Calculations on an In atom (bonded to 6 O; 2.75 Å from the defect) at interstitial H (charge -1; as a hydroxyl; nearest metals Ga at 2.5 Å, Zn at 2.6 Å, Zn at 2.7 Å, In at 2.7 Å and Zn at 2.8 Å) in amorphous InGaZnO4 (cooled at 270 K/ps) with r2SCAN (remark: such values missed their lab check, which had only other elements; a learned potential made the glass; it may ionize in a larger cell; metals trap two of the electrons, and in HSE06 such forms are almost never as stable as charge +1; includes a lasting rearrangement of the glass) yield a quadrupole coupling C_Q of ¹¹⁵In of 204 MHz and a field-gradient asymmetry η of 0.55.